We ran hybrid DFT (HSE06) on Tl at a substitutional site in diamond cubic silicon (charge 0, spin 1/2, about C3v symmetry, nucleus: Si with 3 Si at 2.33 Å and 1 Tl at 2.64 Å, with the most spin) (remark: probably depends on the cell's size; the isotropic part lacks core polarization) and found that its ²⁹Si HFC Axx (principal value of smallest magnitude) is -10.5 MHz, its median-magnitude eigenvalue of A(²⁹Si) is -10.5 MHz and its largest-magnitude principal value of the ²⁹Si hyperfine tensor is -94.1 MHz. We ran hybrid DFT (HSE06) on a pair made of the O interstitial and a C substitutional on N in β-silicon nitride (space group No. 176) (charge +2, spin 1/2, on the N site with 3 Si at a mean 1.73 Å, about C1 symmetry, nucleus: Si with 3 N at 1.70 to 1.72 Å and 1 C at 1.85 Å, 1.85 Å from the atom with the most spin) (remark: the isotropic part lacks core polarization) and found that its ²⁹Si HFC Axx (principal value of smallest magnitude) is 34.5 MHz, its median-magnitude eigenvalue of A(²⁹Si) is 36.6 MHz and its largest-magnitude principal value of the ²⁹Si hyperfine tensor is 42.6 MHz. We ran hybrid DFT (HSE06) on interstitial O next to interstitial O in 4H-SiC (space group P63mc) (4H polytype, charge -1, spin 1/2, about C1 symmetry, nucleus: Si with 4 C at 1.86 to 1.90 Å, 1.86 Å from the atom with the most spin) (remark: this charge is never the stable one; the isotropic part lacks core polarization) and found that its ²⁹Si HFC Axx (principal value of smallest magnitude) is 10.1 MHz, its median-magnitude eigenvalue of A(²⁹Si) is 16.1 MHz and its largest-magnitude principal value of the ²⁹Si hyperfine tensor is 16.5 MHz. We ran hybrid DFT (HSE06) on a pair made of a C substitutional on O and a C substitutional on O in α-quartz silicon dioxide (space group No. 154) (charge +1, spin 1/2, about C1 symmetry, nucleus: Si with 2 O at 1.57 Å and 2 C at 1.82 to 1.87 Å, 1.87 Å from the atom with the most spin) (remark: this charge is never the stable one; the isotropic part lacks core polarization) and found that its ²⁹Si HFC Axx (principal value of smallest magnitude) is 50.2 MHz, its median-magnitude eigenvalue of A(²⁹Si) is 50.4 MHz and its largest-magnitude principal value of the ²⁹Si hyperfine tensor is -57.8 MHz.